Simulation summary

## amorphous SiO2 with 4.1 OH per nm², reaction O-H* + Hf(MeCp)2Me(OMe) → O-Hf(MeCp)2Me* + MeOH (Hf(MeCp)2Me(OMe) = methoxo(methyl)bis(methylcyclopentadienyl)hafnium) at a full inhibitor layer of (dimethylamino)trimethylsilane (bound by SiMe3(NMe2) + H* → SiC3H9* + C2H7N; 2.8 per nm²), 1.45 nm² cell
optB88-vdW//r2SCAN+rVV10 results
remark: not checked against measurements; a higher saddle may lie on the way; one patch of a glass that a learned potential made; the slab has a lower form
transition-state energy (relative to the separated reactants): 2.15 eV
activation barrier (from the adsorbed state): 3.12 eV
shift of the transition-state energy by the inhibitor (inhibited less uninhibited surface, each at its best site): 3.32 eV